Computed values

crystal, symmetry, method, elastic constant C13 [GPa], elastic constant C33 [GPa], elastic constant C44 [GPa], Poisson's ratio (Hill average)
Sr2TeBr2, R-3m, rVV10, 13.61, 23.45, 9.48, 0.285
Ca3Lu4O9, R3, PBEsol, 66.43, 259.1, 33.04, 0.326